Computed values

1. orthorhombic K<sub>2</sub>TaNbO<sub>6</sub> (#44): PBEsol lowest optical phonon at the zone centre (negative if imaginary) -29.94 cm⁻¹, mean electronic relative permittivity 5.588, long-wavelength refractive index (mean over directions) 2.364; vs lab value: KTa0.5Nb0.5O3 (alloy): refractive index = 2.275 (film, at 488 nm)
2. defect chalcopyrite CdAl2S4 (I-4): PBEsol lowest optical phonon at the zone centre (negative if imaginary) 87.42 cm⁻¹, mean electronic relative permittivity 5.282, long-wavelength refractive index (mean over directions) 2.298, birefringence (extraordinary less ordinary index) -0.025
3. orthorhombic gallium arsenate (GaAsO<sub>4</sub>) (#65), on the lattice of AlAsO4: PBEsol lowest optical phonon at the zone centre (negative if imaginary) 77.79 cm⁻¹, mean electronic relative permittivity 4.367, long-wavelength refractive index (mean over directions) 2.090
4. orthorhombic AgSbSe (#62): PBEsol lowest optical phonon at the zone centre (negative if imaginary) 16.43 cm⁻¹, mean lattice thermal conductivity at 300 K 1.049 W/(m K), mean lattice thermal conductivity at 300 K with a single isotope of each element 1.052 W/(m K)
5. triclinic Sb<sub>3</sub>AsNb<sub>4</sub>O<sub>16</sub> (#1): MACE-MPA-0 (machine-learned potential) lowest optical phonon at the zone centre (negative if imaginary) 41.75 cm⁻¹
6. Ba2Co2OSe2F2 (I4/mmm): r2SCAN lowest optical phonon at the zone centre (negative if imaginary) 75.61 cm⁻¹
7. tetragonal NaAg<sub>4</sub>Br<sub>5</sub> (#139), +0.8% biaxial strain in the (001) plane: HSE06 lowest optical phonon at the zone centre (negative if imaginary) 21.31 cm⁻¹
8. monoclinic CsK<sub>2</sub>Rb<sub>2</sub>F<sub>5</sub> (#12), -3% uniaxial strain along [001]: r2SCAN lowest optical phonon at the zone centre (negative if imaginary) 51.23 cm⁻¹, mean electronic relative permittivity 2.075, long-wavelength refractive index (mean over directions) 1.440